DFT results

Within rev-vdW-DF2//r2SCAN+rVV10, the reaction Si(OH)(OtBu)3 → Si(OtBu)3* + OH* (Si(OH)(OtBu)3 = tris(tert-butoxy)(hydroxy)silane) at a full inhibitor layer of (dimethylamino)trimethylsilane (bound by SiMe3(NMe2) → SiC5H14N* + ½ H2; 2.0 per nm²), less one molecule per cell, on clean Mo(110) surface (1.54 nm² supercell) (remark: not checked against measurements) is found to have a reaction energy (from the separated reactants to the adsorbed products) of -1.00 eV.
The reaction [C2H5S]* + Ru(tmm)(CO)3 → [C2H5S]Ru(tmm)(CO)2* + CO (Ru(tmm)(CO)3 = tricarbonyl(trimethylenemethane)ruthenium) at a full inhibitor layer of diethyl sulfide (bound by Et2S → C2H5S* + C2H5*; 2.2 per nm²), less one molecule per cell, on clean TiN (100) facet (supercell area 1.78 nm², p_gas = 10 Pa) was studied in transition-state theory on r2SCAN+rVV10 (remark: not checked against measurements; a spectator ligand has slipped on or left its metal; an unconfirmed saddle; the top may be a constrained point on the way into the layer; with estimated vibrations), where its log10 of the prefactor of the reaction from the adsorbed state in s⁻¹ (250 °C) equals 13.1 and its log10 of the rate constant of the reaction from the adsorbed state in s⁻¹ (250 °C) equals -2.8.
Within r2SCAN+rVV10, (2,4-dimethylpentadienyl)(ethylcyclopentadienyl)ruthenium adsorbed on hydroxylated monoclinic ZrO2(-111), with 4.5 bridging OH per nm² (1.33 nm² cell) is found to have a change in the cell's dipole moment on adsorption (positive if its positive end points outward) of 0.16 e Å, a zero-point correction to the adsorption energy of 0.03 eV and a harmonic entropy of adsorption (250 °C, 1 bar) of -196 J/(mol K).
The reaction [C4H9O3Si]H* + RuO4 → [C4H9O3Si]RuO3(OH)* at a full inhibitor layer of butyltrihydroxysilane (bound by Si(nBu)(OH)3 → SiC4H11O3* + ½ H2; 5.1 per nm²), less one molecule per cell, on clean Ru(0001) surface (1.57 nm² supercell) was studied in r2SCAN+rVV10 (remark: not checked against measurements; other bonds change too; the reference layer relaxed to a lower form), where its reaction energy (from the separated reactants to the adsorbed products) equals -5.00 eV.
Within transition-state theory on optB88-vdW//r2SCAN+rVV10, HfCl4 adsorbed on a full inhibitor layer of butylsilane (bound by SiH3(nBu) → SiC4H11* + ½ H2; 4.7 per nm²), less one molecule per cell, on clean W(110) surface (supercell area 1.48 nm², p_gas = 10 Pa) (remark: not checked against measurements; the reference layer relaxed to a lower form; with estimated vibrations) is found to have a log10 of the equilibrium fractional coverage by the intact molecule, ignoring reactions (250 °C) of -5.2.
Within transition-state theory on optB88-vdW//r2SCAN+rVV10, tetrakis(dimethylamido)hafnium adsorbed on a full inhibitor layer of CF3C2H4SH (bound by CF3C2H4SH + OH* → C3H4SF3* + H2O; 3.3 per nm²) on a-HfO2 with an OH site density of 6.7 sites/nm² (1.19 nm² supercell) (remark: not checked against measurements; one patch of a glass that a learned potential made; with estimated vibrations) is found to have a Arrhenius activation energy of molecular desorption (250 °C) of 0.95 eV, a log10 of the rate constant of molecular desorption in s⁻¹ (150 °C) of 7.7, a log10 of the rate constant of molecular desorption in s⁻¹ (250 °C) of 9.9 and a log10 of the rate constant of molecular desorption in s⁻¹ (350 °C) of 11.4.
The reaction N-H* + Hf(MeCp)2Me(OMe) → N-Hf(MeCp)2Me* + MeOH (Hf(MeCp)2Me(OMe) = methoxo(methyl)bis(methylcyclopentadienyl)hafnium) on NH2-covered SiO2(101) in the α-cristobalite phase with an areal density of 4.9 NH2/nm² (1.63 nm² supercell) was studied in optB88-vdW//r2SCAN+rVV10 (remark: not checked against measurements; the gaseous product is hardly bound there; the slab has a lower form; the surface is metastable, as it has a lower form), where its reaction energy (from the separated reactants to the adsorbed products) equals 0.09 eV.
Within r2SCAN+rVV10, the reaction MoO2Cl2 → MoO2Cl* + Cl* at a full inhibitor layer of (dimethylamino)trimethylsilane (bound by SiMe3(NMe2) → SiC5H14N* + ½ H2; 2.0 per nm²) on uncovered t-W2N(001), β-Mo2N prototype (1.46 nm² supercell) (remark: not checked against measurements; its electronic state is in doubt; the slab has a lower form) is found to have a reaction energy (from the separated reactants to the adsorbed products) of -6.10 eV.
The reaction Ru(dmbd)(CO)2* + H2 → Ru(dmbd)(CO)2(H2) (which leaves the surface) on amorphous MoO3 with 4.1 OH per nm² (a model of molybdenum's native oxide), carrying the product of Ru(dmbd)(CO)3 → Ru(dmbd)(CO)2* + CO (1.46 nm² cell) was studied in rev-vdW-DF2//r2SCAN+rVV10 (remark: not checked against measurements; one patch of a glass that a learned potential made; the precursor's own reaction is doubtful), where its reaction energy (from the separated reactants to the separated products) equals 1.24 eV.
The reaction Si2H6 → SiH2(SiH3)* + H* on Ge(100)-p(2×2) (bare surface, buckled dimers) (1.28 nm² supercell) was studied in HSE06-D3(BJ)//r2SCAN+rVV10 (remark: r2SCAN+rVV10 missed its lab check on barriers; a lower path may exist), where its activation barrier (from the adsorbed state) equals 0.61 eV and its transition-state energy (relative to the separated reactants) equals -0.13 eV.
The reaction Ru(tmm)(CO)3 → C7H5O3Ru* + H* (by C-H scission; Ru(tmm)(CO)3 = tricarbonyl(trimethylenemethane)ruthenium) on clean Rh(111) surface (supercell area 0.99 nm², p_gas = 10 Pa) was studied in transition-state theory on rev-vdW-DF2//r2SCAN+rVV10 (remark: this method missed its lab check on sticking probabilities; its electronic state is in doubt; other bonds change too; r2SCAN+rVV10's magnetism here may be an artefact), where its log10 of the net rate per site in s⁻¹, ignoring competing reactions (150 °C) equals 4.2, its log10 of the net rate per site in s⁻¹, ignoring competing reactions (250 °C) equals 4.2, its log10 of the net rate per site in s⁻¹, ignoring competing reactions (350 °C) equals 4.1 and its log10 of the net rate per site in s⁻¹, ignoring competing reactions (450 °C) equals 4.1.
The reaction F* + Hf(MeCp)2Me(OMe) → OMe* + Hf(MeCp)2MeF (Hf(MeCp)2Me(OMe) = methoxo(methyl)bis(methylcyclopentadienyl)hafnium) on amorphous Si3N4 slab terminated by F (4.3 per nm²) and NH (4.3 per nm²) (1.16 nm² supercell) was studied in optB88-vdW//r2SCAN+rVV10 (remark: not checked against measurements; its edge-sharing tetrahedra may be unusually reactive; one patch of a glass that a learned potential made; the slab has a lower form), where its reaction energy (from the separated reactants to the adsorbed products) equals -1.37 eV, its reaction energy (from the separated reactants to the separated products) equals -0.29 eV and its desorption energy of the gaseous product equals 1.08 eV.
Within transition-state theory on optB88-vdW//r2SCAN+rVV10, the reaction Ge-H* + MoCl5 → Ge-MoCl4* + HCl at a full inhibitor layer of (dimethylamino)trimethylsilane (bound by SiMe3(NMe2) + H* → SiC3H9* + C2H7N; 3.3 per nm²) on Si0.5Ge0.5(100) surface with each dimer's Si bearing OH and its Ge bearing H, on alternate sides of the dimer row (supercell area 1.22 nm², p_gas = 10 Pa) (remark: not checked against measurements; an electron may have moved between the precursor and the surface; from a constrained structure, not a true saddle; one random arrangement of the alloy; the final products' energy is unknown; with estimated vibrations) is found to have a log10 of the net rate per site in s⁻¹, ignoring competing reactions (250 °C) of -32.1, a log10 of the net rate per site in s⁻¹, ignoring competing reactions (400 °C) of -25.0 and a log10 of the net rate per site in s⁻¹, ignoring competing reactions (550 °C) of -20.4.
The reaction Mo(CO)6 → Mo(CO)5* + CO* on Co(0001), with a full layer of H in fcc hollows (0.84 nm² cell) was studied in r2SCAN+rVV10, where its Bader charge of the reacting Co atom at the transition state equals 0.48 e, its Bader charge of the reacting Mo atom at the transition state equals 1.43 e and its Bader charge of the reacting C atom at the transition state equals 0.83 e.
Within r2SCAN+rVV10, an inhibitor layer of butanethiol (bound by BuSH → C4H9S* + ½ H2) on clean Cu(100) surface (1.01 nm² slab cell, inhibitor loading 1.0 molecules/nm²) is found to have a work function of 3.81 eV.
The reaction [C4H9S]* + Ru(EtCp)2 → EtCp* + [C4H9S]Ru(EtCp) (Ru(EtCp)2 = bis(ethylcyclopentadienyl)ruthenium) at a full inhibitor layer of butanethiol (bound by BuSH + OH* → C4H9S* + H2O; 5.8 per nm²) on (0001)-oriented hexagonal La2O3 with a hydroxyl-terminated surface carrying 10.0 OH sites per nm² (1.20 nm² supercell) was studied in HSE06-D3(BJ)//r2SCAN+rVV10 (remark: not checked against measurements; from a constrained structure, not a true saddle; the slab has a lower form; the surface has many forms, and lower ones may exist), where its transition-state energy (relative to the separated reactants) equals 10.34 eV.
The reaction Ru(dmpd)* + H2 → RuH(dmpd)* + H* (with that H on an atom that held the fragment) on amorphous WO3 with 4.1 OH per nm² (a model of tungsten's native oxide), carrying the product of O-H* + Ru(dmpd)2 → O-Ru(dmpd)* + Hdmpd (1.46 nm² cell, gas at 10 Pa) was studied in transition-state theory on HSE06-D3(BJ)//r2SCAN+rVV10 (remark: not checked against measurements; an unconfirmed saddle; its electronic state is in doubt; one patch of a glass that a learned potential made; the path was followed in a higher electronic state; the precursor's own reaction is doubtful; with estimated vibrations), where its log10 of the rate constant of the reaction from the adsorbed state in s⁻¹ (250 °C) equals -3.8.
The reaction O-H* + MoCl5 → O-MoCl4* + HCl on Si(100)(2×1) saturated with one OH/H pair per dimer (all OH on one side of the row) (supercell area 1.18 nm², p_gas = 10 Pa) was studied in transition-state theory on rev-vdW-DF2//r2SCAN+rVV10 (remark: this method missed its lab check on sticking probabilities; a lower, reacted state exists; other bonds change too), where its log10 of the reverse rate constant in s⁻¹ (250 °C) equals 11.4 and its log10 of the reaction probability per collision (250 °C) equals 0.0.
Within r2SCAN+rVV10, the reaction butanal → C4H7O* + H* (by C-H scission, with the H going to the surface's N) on bare TaN(100) (cubic, distorted) (1.54 nm² supercell) (remark: its electronic state is in doubt; the ideal slab's distortion is peculiar to this cell) is found to have a length of the new H-N bond in the product of 1.02 Å.
Within HSE06-D3(BJ)//r2SCAN+rVV10, the reaction MoO2Cl2 → MoO2Cl* + Cl* at a full inhibitor layer of butanethiol (bound by BuSH + OH* → C4H9S* + H2O; 5.7 per nm²), less one molecule per cell, on native cobalt oxide, modelled as wurtzite CoO(0001) with 5.7 bridging OH/nm² (1.40 nm² supercell) (remark: not checked against measurements; a product has no bond to the surface, and might desorb; a surface atom is drawn up, over an unknown barrier) is found to have a reaction energy (from the separated reactants to the adsorbed products) of -1.16 eV.